Calculated properties

Task: estimate the r2SCAN+rVV10//rev-vdW-DF2 result for the reaction HCOOH* → HCO* + OH* on Ir(211) precovered with 1.6 acac per nm² (1.82 nm² cell, acac: acetylacetonate) (remark: the same calculation in rev-vdW-DF2 missed its lab check on clean surfaces' barriers; the layer rearranges into a lower form than its reference; the layer has a lower arrangement that the search missed; counts from the reactant's rearranged layer; the top may be too high, as its layer is in a higher form than the reactant's; the search may have missed a lower arrangement of the layer).
Answer: forward activation barrier from the adsorbed reactant 0.66 eV

Task: estimate the optB88-vdW//rev-vdW-DF2 result for the reaction Ni(iPr-amd)2* → Ni(CH3CH(CH3)NC(CH2)NCH(CH3)CH3)(iPr-amd)* + H* on Ni/Si-terminated NiSi(111) precovered with 2.6 H per nm² (1.54 nm² cell, iPr-amd: N,N'-diisopropylacetamidinate) (remark: the same calculation in rev-vdW-DF2 missed its lab check on clean surfaces' barriers; the layer rearranges into a higher form than its reference, and a lower one may exist; the barrier may be far too high, as the path may not begin at the reactant's lowest pose).
Answer: forward activation barrier from the adsorbed reactant 1.73 eV

Q: What does rev-vdW-DF2 give for the reaction MoH2Cp2* → MoHCp2* + H* on Mo(110) precovered with 1.7 (Cp) per nm² (in-plane cell area 1.75 nm²) (remark: this method missed its lab check on clean surfaces' barriers; an adsorbate's ring lies on the surface, and has nearly left its metal)?
A: The forward activation barrier from the adsorbed reactant is 0.18 eV.

Q: What does r2SCAN+rVV10//rev-vdW-DF2 give for CH₃CH(CH₃)OH(ads) → CH₃C(CH₃)OH(ads) + H(ads) on Ru(0001) with 1.3 nm⁻² of preadsorbed 2,3-dimethylbutadiene (1.59 nm² cell, dmbd: 2,3-dimethylbutadiene) (remark: the same calculation in rev-vdW-DF2 missed its lab check on clean surfaces' barriers)?
A: The forward activation barrier from the adsorbed reactant is 0.77 eV.

Task: estimate the r2SCAN+rVV10//rev-vdW-DF2 result for HCOOH* dissociation into CHOH* + O* on the Rh(211) surface at an acac coverage of 1.7 nm⁻² (1.78 nm² cell, acac: acetylacetonate) (remark: the same calculation in rev-vdW-DF2 missed its lab check on clean surfaces' barriers; the slab's lower magnetic state isn't used).
Answer: forward activation barrier from the adsorbed reactant 1.01 eV and activation energy of the reverse reaction from the separately adsorbed products 1.26 eV

Q: What does optB88-vdW//rev-vdW-DF2 give for OC(O)CHC(O)O(a) → OC(O)CHCO(a) + O(a) on the Pt(111) facet (remark: the same calculation in rev-vdW-DF2 missed its lab check)?
A: The forward activation barrier from the adsorbed reactant is 0.98 eV.

Task: estimate the r2SCAN+rVV10//rev-vdW-DF2 result for the reaction SiH4* → SiH3* + H* on Si-terminated CoSi2(111) precovered with 1.8 PF3 per nm² (1.12 nm² cell) (remark: the same calculation in rev-vdW-DF2 missed its lab check on clean surfaces' barriers).
Answer: forward activation barrier from the adsorbed reactant 0.44 eV, activation energy of the reverse reaction from the separately adsorbed products 1.67 eV and transition-state level on the energy profile, with the gas-phase reactant as zero 0.20 eV

Task: estimate the rev-vdW-DF2 result for the reaction iPr-amd* → CH3CH(CH3)NCCH3* + CH3CH(CH3)N* on Al-terminated Ni2Al3(10-11) (iPr-amd: N,N'-diisopropylacetamidinate) (remark: this method missed its lab check).
Answer: forward activation barrier from the adsorbed reactant 0.56 eV

Task: estimate the RPBE//rev-vdW-DF2 result for the reaction CH3CH(CH3)CH3* → CH3C(CH3)CH3* + H* on Al/Ru-terminated RuAl(110) (remark: the reactant is unbound in this method, so this means little).
Answer: forward activation barrier from the adsorbed reactant 1.21 eV

Q: What does optB88-vdW//rev-vdW-DF2 give for the reaction AlCl3* → AlCl2* + Cl* on Al-terminated θ-CuAl2(001) precovered with 2.2 hfac per nm² (1.83 nm² cell, hfac: hexafluoroacetylacetonate) (remark: the same calculation in rev-vdW-DF2 missed its lab check on clean surfaces' barriers; the layer rearranges into a lower form than its reference; the surface itself rearranges; counts from the reactant's rearranged layer; the search may have missed a lower arrangement of the layer)?
A: The forward activation barrier from the adsorbed reactant is 0.29 eV.

Task: estimate the rev-vdW-DF2 result for the reaction CHCHCHC* → CCHCHC* + H* on Si-terminated hexagonal MoSi2(10-11) (remark: this method missed its lab check; the surface itself rearranges; a much lower path may exist).
Answer: forward activation barrier from the adsorbed reactant 1.03 eV